Computed values

Crystal & Case & Functional & Remark & ¹⁷O NMR quadrupolar coupling parameter C_Q [MHz] & Asymmetry parameter of the nuclear quadrupole interaction \\
\hline
reduced-density amorphous InGaZnO$_{4}$ (ρ = 5.24 g cm⁻³) & O atom (bonded to 1 In, 1 Ga and 1 Zn; 3.94 Å from the defect) at interstitial H (charge +1; as a hydroxyl; nearest metals Ga at 2.3 Å, Zn at 2.5 Å, In at 2.6 Å, Ga at 2.8 Å and Zn at 3.4 Å) & r²SCAN & such values missed their lab check; a learned potential made the glass; includes a lasting rearrangement of the glass & 5.25 & 0.47 \\